First-principles data

When Zr_Sc in ScBiFe₂O₆ (R3, no. 146) (1 in 4) is calculated with vdW-DF-cx (remark: not the ground state), the density of states within about 0.4 eV of the Fermi level is 0.318 states/eV per atom, the spin polarisation near the Fermi level is -43.28 %, the net spin moment of the cell is 38.99 μB and the largest spin moment on one atom is 3.979 μB. When a (100)-oriented Ni₂InSb surface (Pmn2₁, no. 31) (5.7 Å film) is calculated with RPBE, the density of states within about 0.2 eV of the Fermi level is 0.731 states/eV per atom. We ran PW91 on a sheet of AlGa5Se5S (remark: doubtful) and found that its ionization potential is 5.9 eV. When I_Se (site 1 of 3) in Hf₂TiS₃Se₃ (P3m1, no. 156) (1 in 12) is calculated with PBE+D3(BJ) (remark: doubtful: the moment doesn't fit the electron count, so bands are partly filled on this k-mesh), the net spin moment of the cell is 0.817 μB and the largest spin moment on one atom is 0.214 μB.